Rh2Pd3 (R-3m) by a calculation of the electrons' pair interaction (RPA screening on LDA's bands, with Morel-Anderson retardation) -> Coulomb repulsion μ* for phonons of 25 meV 0.17